Calculated properties

Crystal  Space group  Method  me* [m0]
Sn3EuI8  R-3m  r2SCAN+rVV10  0.41
C18H14N2O  C2/c  r2SCAN+rVV10  14.00
Np2CeK3Se6  C2/m  r2SCAN+rVV10  0.86
Sr2H3B5O11  C2  DFT (r2SCAN)  0.58
C18H16ClN2OP  P-1  r2SCAN+rVV10  12.00
C9H6O7Sr  P-1  r2SCAN+rVV10  12.00
NpBi2Rb2S6  C2/m  r2SCAN+rVV10  33.00
C15H18N2O2  P1  r2SCAN+rVV10  8.10
tin sesquiselenide  Pnma  r2SCAN+rVV10  0.56
NbInKCl6  P-31c  r2SCAN+rVV10  5.90
SnZnCu2Se2S2  Fmm2  DFT (r2SCAN)  0.09
scheelite-type strontium chromate(VI)  -  DFT (r2SCAN)  2.80
samarium(III) oxyiodide  P4/nmm  r2SCAN+rVV10  1.30
C13H12O5  P21  r2SCAN+rVV10  2.30
CdPbSrO2Cl2  Cm  DFT (r2SCAN)  1.00
Lu2GeBr2  R-3m  r2SCAN+rVV10  0.34
Cu2Ca3O4Cl2  I4/mmm  DFT (r2SCAN)  1.10
G-La2Si2O7  P21/c  DFT (r2SCAN)  17.00
TaRuBaO6  P312  DFT (r2SCAN)  6.50
AgSrTeBr  R-3m  r2SCAN+rVV10  0.26
Al2GeBr8  C2/m  r2SCAN+rVV10  2.00
BaCaHfSnO6  F-43m  DFT (r2SCAN)  0.38
CrCs3Br6  P21/c  r2SCAN+U+rVV10  3.30
PuCu2LaO2Te2  P4mm  DFT (r2SCAN)  25.00
Cd6NiO8  Fm-3m  r2SCAN+U  0.23
Cs2ZrW3O12  C2  DFT (r2SCAN)  3.50
IrNiLa2O6  P-1  r2SCAN+U  8.30
ZrCrSr2O6  I4/m  r2SCAN+U  0.76
TlReF6  C2/m  DFT (r2SCAN)  25.00
PdSeO4  C2/c  DFT (r2SCAN)  4.20
VICl  C2/m  r2SCAN+U+rVV10  2.70
Cs2YbFeC6N6  Fm-3m  DFT (r2SCAN)  2.00